With r2SCAN+D3(BJ), we obtain for NH4At [P-43m] a hole mass (harmonic mean over directions) of 0.753 m_e. With AM05, we obtain for Bi substituting for Ge in Pd2Ge [I4/mmm] (1 in 8) (remark: doubtful: it includes the strain energy of another functional's geometry) a substitution energy of 1.57 eV. With r²SCAN, we obtain for a selenium atom occupying a tellurium lattice site (Se<sub>Te</sub>) (next to 1 Cu and 2 Pd) in CuPdTe<sub>4</sub> [P2/m] (on 1 of 32 sublattice sites) a lattice constant a of 5.284 Å, a lattice constant b of 3.994 Å, a lattice constant c of 7.152 Å, a mean distance from the doped site to its 3 nearest neighbours of 2.632 Å and a change in volume per atom of -0.003 %. Calculations on the (110) surface of ZnZr<sub>5</sub> [P4/mmm] (8.9 Å thin film) with optB88-vdW yield a density of states within about 0.2 eV of the Fermi level of 1.489 states/eV per atom.